First-principles data

| compound | case | theory | remark | work function φ [eV] |
|---|---|---|---|---|
| WSSe | sheet | GGA-PBEsol | doubtful | 4.83 |
| S2Se2VW | 2D sheet, +4% uniaxial strain in its plane, at right angles to a shortest lattice vector, other dimensions held | GGA-PBEsol | doubtful | 5.81 |
| S2Ta | 2D sheet, +1.6% biaxial strain in its plane | GGA-PBE | - | 5.95 |
| SSeTi | 2D sheet | GGA-PBE | - | 5.48 |